Calculated properties

amorphous Zr–Al–Hf–La–O–N (24.7 at.% Zr, 6.6 at.% Al, 5.4 at.% Hf, 1.9 at.% La, 38 at.% O and 23.3 at.% N) was studied in r2SCAN+rVV10 (remark: a learned potential made the glass; this method failed its lab check; its conductivities tend to be low), where its Allen-Feldman thermal conductivity at 300 K equals 0.894 W/(m K) and its thermal diffusivity a (T = 300 K) equals 0.380 mm²/s.